Calculations on SrPdAs (#187) (using the BaPdAs cell parameters) with hybrid DFT (HSE06) yield a calculated band gap of 0.00 eV. Calculations on B$_2$Cl$_3$I$_3$ (#174) (P = 1 GPa) with G0W0+BSE yield a binding energy E$_b$ of the lowest-energy direct exciton of 1.798 eV, a lowest bright exciton energy of 3.996 eV and a real part of the complex refractive index at 589 nm with excitonic effects of 1.889. Calculations on BeHgSi$_2$As$_4$ (#82) with DFT (PBEsol) yield a heat of formation of -0.07 eV/atom. With hybrid DFT (HSE06), we obtain for Ca$_2$GeO$_4$ (#139) (P = 16 GPa) a calculated lowest direct band-gap energy E$_{dir}$ of 6.675 eV, a G$_{Hill}$ of 116.6 GPa, an isotropic Young's modulus in the Voigt–Reuss–Hill (VRH) scheme of 298.1 GPa, a C11 of 383.5 GPa, a C12 of 113.9 GPa and a C13 of 151.7 GPa.